tin selenide (SnSe) (I4/mmm, No. 139), Al at the Sn position, 25% Al-doped, under +0.75% (001) epitaxial strain | rev-vdW-DF2 | mean dopant-site bond length (CN = 6) 2.823 Å | relative variation of the volume per atom -4.767 %
MoN (P63/mmc), Sn substituting for Mo (site 2 of 2), 25% Sn | PBE | mean dopant-site bond length (CN = 6) 2.701 Å | relative variation of the volume per atom 14.95 %
monoclinic indium germanate, Si at the In position, 1 out of 6 | PBE | mean dopant-site bond length (CN = 6) 1.837 Å | relative variation of the volume per atom -4.067 %
Hf3NbN4 (Pm-3m, No. 221), Se at the N position (next to 4 Hf and 2 Nb), Se doping level: 25% | r2SCAN | mean dopant-site bond length (CN = 6) 2.967 Å | relative variation of the volume per atom 44.01 %
copper chromium disulfide (CuCrS2) (R3m, No. 160), Br at the S position (6-fold site), 1 out of 14 | PBE | mean dopant-site bond length (CN = 6) 2.850 Å | relative variation of the volume per atom 1.970 %
Mg5Zn3O8 (R3m), F substituting for O (site 3 of 8), 12.5% F | PBEsol | mean dopant-site bond length (CN = 6) 2.381 Å | relative variation of the volume per atom 11.59 %
CsRbAgSbCl6 (F-43m, No. 216), Ge at the Sb position, 1 out of 4 | r2SCAN (remark: doubtful: the cell's symmetry or starting geometry may have kept it from a lower structure) | mean dopant-site bond length (CN = 6) 2.593 Å